Simulation summary

[PBEsol] LaYO3 (space group Imma): θD from elastic constants = 418.1 K
[MACE-MPA-0 (machine-learned potential)] InB3AsSb3 (space group Amm2): θD from elastic constants = 266.6 K
[PBEsol] Ti3C2O (space group C2/m): θD from elastic constants = 892.8 K
[HSE06] Zr3Nb3Ir2 (space group Pmm2): θD from elastic constants = 296.0 K
[r2SCAN] Sr4AuAg3 (space group Pmm2), at the lattice parameters of Sr4AuZn3: θD from elastic constants = 173.5 K
[SG4] Ba4SbTe2Cl (space group I4/mmm): θD from elastic constants = 174.8 K
[PBEsol] Ru2BC3 (space group Fmm2): θD from elastic constants = 656.1 K
[MEAM (force field)] Pt5Cu (space group P-62m): θD from elastic constants = 248.2 K
[r2SCAN] Ca2MgCu2 (space group Immm): θD from elastic constants = 277.7 K
[PBEsol] CsMg4SbBi2 (space group P4/mmm): θD from elastic constants = 179.5 K
[HSE06] La4SbP2Te (space group P2/m): θD from elastic constants = 277.0 K
[PBEsol] GeN (space group Pnnm): θD from elastic constants = 456.2 K
[PBEsol] Cs2Sr2PAs (space group P4mm): θD from elastic constants = 146.1 K
[r2SCAN] MgPb3Sn2Te6 (space group P3m1): θD from elastic constants = 196.4 K
[PBEsol] Cs3Au2I (space group P4/mmm): θD from elastic constants = 109.9 K
[r2SCAN] AuCu2Ag (space group P4/mmm): θD from elastic constants = 241.8 K
[SevenNet-0 (machine-learned potential)] Hf2RuPt (space group Pmmm) (remark: doubtful: it relaxed to a cell whose proportions differ from the given one's by over 8%): θD from elastic constants = 124.8 K
[PBEsol] SnSeO (space group P31): θD from elastic constants = 162.7 K
[r2SCAN] HfPbO4 (space group Cmmm): θD from elastic constants = 408.3 K
[PBEsol] Li2HgSiS2Se2 (space group Fmm2): θD from elastic constants = 228.0 K
[PBEsol] As2S3 (space group P21/m): θD from elastic constants = 264.1 K; vs experimental value: As2S3 (amorphous): Debye temperature 450 K (calorimetric, glass, from Cp-T curves up to Tg, ±50 K, heat capacity curves)
[r2SCAN] Nb2In (space group I4/mmm): θD from elastic constants = 358.6 K
[PBEsol] YAg5 (space group C2/m), at the lattice parameters of ScAg5: θD from elastic constants = 236.1 K
[PBEsol] Mg3Cd2BeSe6 (space group P3m1): θD from elastic constants = 212.4 K
[r2SCAN] LaRhH6 (space group R-3m): θD from elastic constants = 445.8 K
[PBEsol] Tl2CdGeS4 (space group I-42m): θD from elastic constants = 164.6 K
[PBEsol] TiZnIn2 (space group P4/mmm): θD from elastic constants = 335.9 K
[SevenNet-0+D3(BJ) (machine-learned potential)] LiLuF4 (space group P2/c): θD from elastic constants = 267.8 K
[PBEsol] ordered Ta0.5Nb0.5 (space group Pmm2): θD from elastic constants = 266.7 K; vs experimental value: Ta0.5Nb0.5 (alloy, Im-3m): Debye temperature 261 K
[r2SCAN] CsZn2I5 (space group C2): θD from elastic constants = 94.29 K
[SG4] LiHg2TlS4 (space group I-42m): θD from elastic constants = 170.8 K
[PBEsol] Ba3SiAlSn2 (space group Imm2): θD from elastic constants = 209.3 K